First-principles data

When a defect pair of a substitutional silicon impurity at the aluminum site and a hydrogen interstitial (Si_Al–Hᵢ) in corundum (Al₂O₃) (total spin moment of 0 μB in the 0 charge state and 1 μB in the -1 charge state) is calculated with DD-r2SCAN, the mass-weighted displacement ΔQ between the charge states (0/-1) is 1.58 amu^½ Å and the largest displacement of an atom between the charge states (0/-1) is 0.16 Å.